Computed values

Q: What does DFT (PBEsol) give for orthorhombic AgFePd3 (Cmcm, #63)?
A: The DOS within ~0.2 eV of EF is 0.618 states/eV per atom, the spin polarisation near the Fermi level is -49.98 %, the VRH shear modulus G is 61.74 GPa, the Young's modulus E in the Hill approximation is 166.3 GPa, the largest local magnetic moment (spin contribution) is 3.309 μB and the Hill-averaged Poisson ratio is 0.346.

Q: What does DFT (r2SCAN) give for hexagonal ClHOSr (P63mc, #186)?
A: The mean atomic volume is 18.6 Å3/atom.